Calculated properties

formula	space group	theory	result
CuZn(SO4)2	#12	r²SCAN	stiffness coefficient c46 53.8 GPa
Mn2V3Te8	C2/m	r²SCAN+rVV10	volume magnetization μ0M 0.46 T; spin polarisation at the Fermi level 73 %
Zr6AuIn	#200	r²SCAN	stiffness coefficient c11 219 GPa; stiffness coefficient c12 57.8 GPa; stiffness coefficient c44 47.4 GPa
CuZnPdO4	#74	r²SCAN	closest Cu–O contact distance 1.96 Å; closest Zn–O contact distance 1.97 Å; closest Pd–O contact distance 2.01 Å